DFT-r2SCAN run on low-density non-crystalline InGaZnO₄ (mass density 5.53 g/cm³), O atom (bonded to 1 In and 2 Ga; 2.64 Å from the defect) at an O vacancy (charge 0; the missing O was bonded to 2 In and 1 Ga; nearest metals Ga at 1.8 Å, In at 1.8 Å, In at 2.7 Å, Ga at 2.9 Å and Zn at 3.3 Å) (remark: not checked against measurements; a learned potential made the glass; with the core hole its sign may differ) finished: O 1s binding energy shift in the initial-state approximation, relative to the O mean in the pristine film = 0.40 eV, initial-state O 1s core-level binding energy shift relative to the same atom in the defect-free structure = 0.06 eV